Simulation summary

crystal & symmetry & system & theory & remark & enthalpy of formation [eV/atom] \\
\hline
Sr$_{3}$SnGe$_{5}$P$_{6}$ & Cm & - & LDA & doubtful: it includes the strain energy of another functional's geometry & -0.5 \\
NaSeO$_{4}$ & P-1 & - & r2SCAN+rVV10 & doubtful: it includes the strain energy of another functional's geometry & -1.0 \\
Sr$_{3}$Pb$_{5}$O$_{8}$ & I4mm & - & SevenNet-l3i5 (machine-learned potential) & - & -1.6 \\
CoAu$_{5}$In$_{2}$ & Pmm2 & - & r2SCAN & - & 0.0 \\
Cd6Rh2Pt & P-3m1 & - & LDA & doubtful: it includes the strain energy of another functional's geometry & -0.1 \\
Sr$_{2}$Zn$_{4}$GeSi$_{3}$ & P-4m2 & - & WC & - & -0.4 \\
AgIn$_{6}$Sn & P4/mmm & - & MS0 & doubtful: it includes the strain energy of another functional's geometry & 0.0 \\
Fe2InSi & P4/mmm & spins ferromagnetic & PBEsol & - & -0.1 \\
BaSrSnO$_{4}$ & Cmc2$_{1}$ & - & SevenNet-0 (machine-learned potential) & - & -2.4 \\
PbWS2Se2 & P-3m1 & - & RPA@r2SCAN & - & -0.2 \\
Hg2AgSb & Amm2 & - & PBEsol & - & 0.1 \\
Mg$_{2}$LaNbO$_{6}$ & C2/m & - & r2SCAN & - & -3.1 \\